Relaxed structures from a DFT study of an ordered monolayer of the thiol C2H6S (R-SH → RS* + ½ H2, R = ethyl) on bare Rh(111)

They can include metastable forms, forms that only their symmetry keeps from distorting, and reference structures, such as a clean host or a free molecule. Many lattices were held, and may come from another functional. Learned potentials proposed many of the starting structures, and made any amorphous part.

A slab (2 C, 5 H, 12 Rh and 1 S atoms), relaxed in rev-vdW-DF2 with the first 6 atoms held:
20
Lattice="0 4.6394 0 -4.0178 -2.3197 0 0 0 30" pbc="T T F"
Rh -1.339 -0.773 1
Rh -2.679 1.546 1
Rh 0 1.546 1
Rh -2.679 -1.547 3.187
Rh -1.339 0.773 3.187
Rh 0 3.093 3.187
Rh -1.341 2.321 5.342
Rh -2.678 0.005 5.379
Rh -0.004 -0.003 5.38
Rh -0.001 1.547 7.5
Rh -1.339 -0.77 7.61
Rh -2.68 1.544 7.608
S -1.814 2.593 9.453
H -0.008 0.516 10.419
H -3.1 -0.278 10.502
C -3.049 -1.365 10.671
C -2.603 2.924 12.084
H -2.543 1.832 12.227
H -1.613 3.352 12.314
H -3.326 -1.316 12.816

A slab (2 C, 5 H, 12 Rh and 1 S atoms), relaxed in rev-vdW-DF2 with the first 6 atoms held:
20
Lattice="0 4.6394 0 -4.0178 -2.3197 0 0 0 30" pbc="T T F"
Rh -1.339 -0.773 1
Rh -2.679 1.546 1
Rh 0 1.546 1
Rh -2.679 -1.547 3.187
Rh -1.339 0.773 3.187
Rh 0 3.093 3.187
Rh -2.671 -0.011 5.37
Rh -4.013 2.308 5.352
Rh -1.339 2.307 5.371
Rh -4.014 -0.776 7.501
Rh -1.334 -0.76 7.605
Rh -2.679 1.56 7.607
S -4.016 1.276 9.453
H -3.111 -1.344 10.446
H -0.879 0.988 10.443
C -4.008 -1.942 10.663
C -4.015 2.153 12.083
H -3.128 1.528 12.281
H -0.894 3.861 12.279
H -4.009 -1.651 12.805

A slab (2 C, 5 H, 12 Rh and 1 S atoms), relaxed in rev-vdW-DF2 with the first 6 atoms held:
20
Lattice="0 4.6394 0 -4.0178 -2.3197 0 0 0 30" pbc="T T F"
Rh -1.339 -0.773 1
Rh -2.679 1.546 1
Rh 0 1.546 1
Rh -2.679 -1.547 3.187
Rh -1.339 0.773 3.187
Rh 0 3.093 3.187
Rh -2.67 -0.013 5.371
Rh -4.012 2.306 5.351
Rh -1.337 2.305 5.372
Rh -4.013 -0.78 7.504
Rh -1.334 -0.762 7.602
Rh -2.677 1.557 7.608
S -4.017 1.258 9.447
H -0.776 1.048 10.388
H -3.03 -1.478 10.566
C -4.004 -1.98 10.679
C -0.198 4.418 12.077
H -1.185 3.935 12.169
H -3.445 1.355 12.337
H -0.149 0.593 12.821

A slab (4 C, 10 H, 28 Rh and 2 S atoms), relaxed in rev-vdW-DF2 with the first 14 atoms held:
44
Lattice="-6.6964 -6.9591 0 4.0178 -2.3197 0 0 0 30" pbc="T T F"
Rh -2.678 -7.732 1
Rh -4.018 -5.413 1
Rh -1.339 -5.413 1
Rh -2.679 -3.093 1
Rh 0 -3.093 1
Rh 2.679 -3.093 1
Rh 1.339 -0.773 1
Rh -5.357 -6.186 3.187
Rh -2.678 -6.186 3.187
Rh 0 -6.186 3.187
Rh -1.339 -3.866 3.187
Rh 1.339 -3.866 3.187
Rh 0 -1.546 3.187
Rh 2.679 -1.546 3.187
Rh -2.672 -4.631 5.344
Rh -4.019 -6.959 5.357
Rh -1.34 -6.954 5.359
Rh 0.004 -4.639 5.374
Rh -1.339 -2.315 5.384
Rh 1.34 -2.322 5.351
Rh 0.008 -0.009 5.372
Rh -2.646 -7.734 7.495
Rh -4.053 -5.418 7.527
Rh -0.005 -3.094 7.503
Rh -5.351 -7.73 7.62
Rh -1.355 -5.424 7.608
Rh -2.685 -3.088 7.61
Rh 2.676 -3.096 7.624
S -2.371 -4.451 9.415
S 1.963 -1.955 9.486
H -2.529 -7.862 9.814
H -0.289 -3.399 10.127
C -3.389 -8.1 10.476
C -1.172 -3.772 10.669
H -3.817 -7.145 10.824
H -1.69 -2.912 11.128
H -0.333 -5.706 11.177
H 0.143 -0.667 11.236
C -2.968 -9.008 11.621
C -0.817 -4.852 11.678
H -2.21 -8.505 12.245
H -1.712 -5.221 12.205
H 2.87 -2.303 12.266
H -0.12 -4.45 12.433

A slab (4 C, 10 H, 28 Rh and 2 S atoms), relaxed in rev-vdW-DF2 with the first 14 atoms held:
44
Lattice="-6.6964 -6.9591 0 4.0178 -2.3197 0 0 0 30" pbc="T T F"
Rh -2.678 -7.732 1
Rh -4.018 -5.413 1
Rh -1.339 -5.413 1
Rh -2.679 -3.093 1
Rh 0 -3.093 1
Rh 2.679 -3.093 1
Rh 1.339 -0.773 1
Rh -5.357 -6.186 3.187
Rh -2.678 -6.186 3.187
Rh 0 -6.186 3.187
Rh -1.339 -3.866 3.187
Rh 1.339 -3.866 3.187
Rh 0 -1.546 3.187
Rh 2.679 -1.546 3.187
Rh -2.678 -4.642 5.349
Rh 0.001 -4.645 5.343
Rh -4.018 -6.964 5.353
Rh -1.336 -6.977 5.373
Rh -1.327 -2.32 5.372
Rh 1.341 -2.319 5.359
Rh 4.015 -2.32 5.39
Rh -1.313 -5.41 7.493
Rh -2.668 -3.126 7.517
Rh 1.3 -0.756 7.516
Rh -2.678 -7.738 7.629
Rh -4.01 -5.405 7.61
Rh -0.001 -3.104 7.588
Rh 2.682 -3.077 7.627
S 1.312 -3.539 9.418
S -3.379 -6.566 9.48
H -1.177 -5.49 9.76
H 1.094 -1.222 10.151
C -2.027 -5.724 10.438
C 1.077 -2.189 10.681
H -2.459 -4.766 10.773
H 0.058 -2.354 11.069
H -1.149 -7.55 11.22
H 3.142 -2.127 11.337
C -1.57 -6.602 11.594
C 2.139 -2.278 11.763
H -0.79 -6.08 12.174
H -2.403 -6.835 12.276
H 2.115 -3.257 12.269
H 1.968 -1.498 12.524

A slab (4 C, 10 H, 28 Rh and 2 S atoms), relaxed in rev-vdW-DF2 with the first 14 atoms held:
44
Lattice="-1.3393 6.9591 0 -5.3571 -4.6394 0 0 0 30" pbc="T T F"
Rh -5.357 -3.093 1
Rh -4.018 -0.773 1
Rh -1.339 -0.773 1
Rh -5.357 1.546 1
Rh -2.679 1.546 1
Rh -4.018 3.866 1
Rh -1.339 3.866 1
Rh -5.357 -1.546 3.187
Rh -2.679 -1.546 3.187
Rh -4.018 0.773 3.187
Rh -1.339 0.773 3.187
Rh -5.357 3.093 3.187
Rh -2.679 3.093 3.187
Rh -1.339 5.413 3.187
Rh -5.354 -4.637 5.33
Rh -4.001 -2.326 5.389
Rh -5.351 0 5.358
Rh -2.671 0.01 5.38
Rh -4.016 2.319 5.373
Rh -1.328 2.313 5.359
Rh -2.68 4.646 5.361
Rh -4.022 -0.782 7.534
Rh -1.313 3.866 7.478
Rh -5.349 -3.052 7.586
Rh -1.379 -0.774 7.571
Rh -5.358 1.505 7.571
Rh -2.703 1.549 7.627
Rh -4.005 3.887 7.63
S -0.104 0.036 9.22
S -3.302 2.732 9.512
H -1.65 4.449 10.046
H -0.988 2.823 10.262
C -1.869 3.453 10.459
H -1.656 0.787 10.883
C -0.728 0.201 10.969
H -0.99 -0.82 11.282
H -4.722 -2.821 11.481
C -5.028 -3.809 11.86
H -5.469 2.518 11.908
C -2.226 3.513 11.94
H -3.117 4.139 12.111
H -2.444 2.511 12.345
H -1.388 3.939 12.518
H -5.423 -3.683 12.883

A slab (2 C, 5 H, 16 Rh and 1 S atoms), relaxed in rev-vdW-DF2 with the first 8 atoms held:
24
Lattice="2.6785 4.6394 0 -5.3571 0 0 0 0 30" pbc="T T F"
Rh -2.679 1.546 1
Rh 0 1.546 1
Rh -1.339 3.866 1
Rh 1.339 3.866 1
Rh -4.018 0.773 3.187
Rh -1.339 0.773 3.187
Rh -2.679 3.093 3.187
Rh 0 3.093 3.187
Rh -5.354 0 5.357
Rh -2.681 0.001 5.357
Rh -1.339 2.315 5.362
Rh 1.337 2.323 5.394
Rh -1.338 3.89 7.524
Rh 1.34 3.851 7.502
Rh 0.011 1.544 7.642
Rh -2.686 1.551 7.627
S -1.346 1.731 9.475
H 1.407 3.959 9.943
H -3.627 0.086 10.424
C -1.474 0.222 10.554
C -2.849 0.177 11.2
H -0.661 0.329 11.292
H -3.047 1.089 11.788
H -0.25 3.943 11.87

A slab (2 C, 5 H, 16 Rh and 1 S atoms), relaxed in rev-vdW-DF2 with the first 8 atoms held:
24
Lattice="-2.6785 -4.6394 0 4.0178 -2.3197 0 0 0 30" pbc="T T F"
Rh 1.339 -5.413 1
Rh 0 -3.093 1
Rh 2.679 -3.093 1
Rh 1.339 -0.773 1
Rh -1.339 -3.866 3.187
Rh 1.339 -3.866 3.187
Rh 0 -1.547 3.187
Rh 2.679 -1.547 3.187
Rh -0.002 -4.641 5.362
Rh 2.677 -4.639 5.359
Rh 1.346 -2.321 5.371
Rh 0 -0.01 5.354
Rh 1.329 -5.389 7.522
Rh 0.013 -3.124 7.499
Rh -1.332 -5.401 7.603
Rh 2.68 -3.105 7.607
S 0.004 -0.612 9.455
H 0.189 -3.039 9.803
C 0.059 -2.164 10.476
H 1.934 -4.702 10.691
H 0.98 -2.069 11.076
C -1.19 -2.296 11.329
H 2.706 -3.748 11.998
H -1.129 -3.205 11.951

A slab (2 C, 5 H, 16 Rh and 1 S atoms), relaxed in rev-vdW-DF2 with the first 8 atoms held:
24
Lattice="-2.6785 -4.6394 0 4.0178 -2.3197 0 0 0 30" pbc="T T F"
Rh 1.339 -5.413 1
Rh 0 -3.093 1
Rh 2.679 -3.093 1
Rh 1.339 -0.773 1
Rh -1.339 -3.866 3.187
Rh 1.339 -3.866 3.187
Rh 0 -1.547 3.187
Rh 2.679 -1.547 3.187
Rh -2.669 -4.635 5.354
Rh 0.004 -4.644 5.371
Rh 2.677 -4.638 5.36
Rh 1.34 -2.317 5.363
Rh 0.034 -3.09 7.499
Rh 2.654 -3.099 7.524
Rh 1.347 -5.409 7.605
Rh 1.337 -0.786 7.603
S -2.172 -4.348 9.449
H 0.003 -3.279 9.858
C -0.858 -3.555 10.503
H -1.31 -2.623 10.881
H -0.023 -5.433 11.199
C -0.447 -4.505 11.616
H -1.307 -4.772 12.252
H 0.316 -4.03 12.256
